At the DFT (PBEsol) level, Mo substituting for Nb (12-fold site) in Be2Nb3 (P4/mbm) (1 in 18) shows a density of states within about 0.4 eV of the Fermi level of 0.844 states/eV per atom.

According to OFR2, Hf6Ir5Rh (P-1, #2) has a density of states within about 0.4 eV of the Fermi level of 0.473 states/eV per atom.

At the DFT (PBEsol) level, the Cu_Pd defect in In5PdZr (P4/mmm, #123) (1 out of 4) shows a density of states within about 0.4 eV of the Fermi level of 0.493 states/eV per atom.

According to HSE06 hybrid DFT, BaIrNiZn (R3m, #160) has a density of states within about 0.4 eV of the Fermi level of 0.394 states/eV per atom.

According to TM, Pt substituting for Ge in Cr3Ge (Pm-3n) (1 in 8) has a density of states within about 0.4 eV of the Fermi level of 0.779 states/eV per atom.

At the BLYP level, the v_Au^{0} defect in Al3AuPt2Zr3 (P31m, #157) (54-site supercell) shows a density of states within about 0.4 eV of the Fermi level of 0.600 states/eV per atom.

According to r2SCAN meta-GGA, S substituting for Se (site 5 of 8) in TaSn2PtSe8 (P3m1) (1 in 32) has a density of states within about 0.4 eV of the Fermi level of 0.191 states/eV per atom.

According to r2SCAN meta-GGA, the B_i^{0} defect in B6HfSc2 (P6/mmm, #191) (27-site supercell) has a density of states within about 0.4 eV of the Fermi level of 0.173 states/eV per atom.

At the r2SCAN meta-GGA level, Au4In7Mg (Amm2, #38) (middle pair) shows a density of states within about 0.4 eV of the Fermi level of 0.311 states/eV per atom and an interaction energy of the pair (negative for attraction) of 0.001 eV.

At the HSE06 hybrid DFT level, CaNNi (P4_2/mmc, #131) shows a density of states within about 0.4 eV of the Fermi level of 0.371 states/eV per atom.

According to r2SCAN meta-GGA, Ti3CuAl2 (P2/m) has a density of states within about 0.4 eV of the Fermi level of 0.905 states/eV per atom.

According to HSE06 hybrid DFT, the Cd_Ag defect (next to 8 Ag and 4 Au) in Ag2Au (Fddd, #70) (1 out of 16) has a density of states within about 0.4 eV of the Fermi level of 0.242 states/eV per atom.

At the HSE06 hybrid DFT level, FePd3Pt (Cm, #8) shows a density of states within about 0.4 eV of the Fermi level of 0.521 states/eV per atom, a spin polarisation near the Fermi level of -56.70 %, a largest spin moment on one atom of 3.795 μB and an energy of mixing from FePt4 and FePd4 in the I4/m structure of -2.655 meV/atom.

According to HSE12s, TiRhPdGa (I-4m2) has a density of states within about 0.4 eV of the Fermi level of 0.224 states/eV per atom.

According to DFT (PBEsol), Co4Fe5Ni (P4/m, #83) has a density of states within about 0.4 eV of the Fermi level of 1.000 states/eV per atom, a spin polarisation near the Fermi level of -68.56 % and a largest spin moment on one atom of 2.688 μB.

At the DFT (PBEsol) level, the Al_Ge^{0} defect in Al6CoGe2 (P31m, #157) (27-site supercell) shows a density of states within about 0.4 eV of the Fermi level of 0.268 states/eV per atom.